Calculated properties

Compound; Symmetry; Functional; Computed least direct gap [eV]; Computed band gap with spin-orbit coupling [eV]; Computed least direct gap with spin-orbit coupling [eV]
SnNSe; P21/c; HSE06 hybrid DFT; 1.49; 1.40; 1.43